First-principles data

r2SCAN+rVV10 run on RbKCrCl4 in P2_1 finished: D_calc = 2.67 g/cm3, atomization energy per atom = 3.47 eV atom⁻¹
PBE0 run on RbAl2F7 in P2/m finished: E_form = -3.58 eV atom⁻¹
r2SCAN+rVV10 run on Tl2GeTe4 in I222 finished: K0 = 19 GPa
r2SCAN+D4 run on NbI2Br3 in C2/m finished: V/N = 35.2 Å3/atom
r2SCAN+U run on Mn5O8 in R-3m finished: D_calc = 4.81 g/cm3, decomposition energy (negative if stable) = -2 meV atom⁻¹; vs experimental value: Mn5O8 (monoclinic, C2/m): density 4.85 g/cm³ (293 K)
HSE run on BaSiB2O6 in P1 finished: calculated Eg^dir = 7.70 eV
r²SCAN run on Cs5Au3Sn2 in P-4 finished: net spin moment = 0.00 μB per atom
an estimate of Eu²⁺'s light (r2SCAN+U ΔSCF and a learned potential's force constants, scaled to measurement) run on SrIF in P4/nmm finished: predicted 5d → 4f emission energy Eem of Eu²⁺ = 2.86 eV